{"compound": "glassy Se-Te-As (9 at.% Te and 5 at.% As, balance Se)", "method": "r2SCAN+rVV10", "remark": "a learned potential made the glass; its conductivities tend to be high", "Cahill-Pohl minimum thermal conductivity at 300 K [W/(m K)]": 0.23, "Cahill-Pohl minimum thermal conductivity at high temperature [W/(m K)]": 0.23, "longitudinal speed of sound [km/s]": 1.98, "transverse speed of sound [km/s]": 1.05}
{"compound": "glassy Se-Sb (32 at.% Sb, balance Se)", "method": "r2SCAN+rVV10", "remark": "a learned potential made the glass", "density [g/cm³]": 5.09}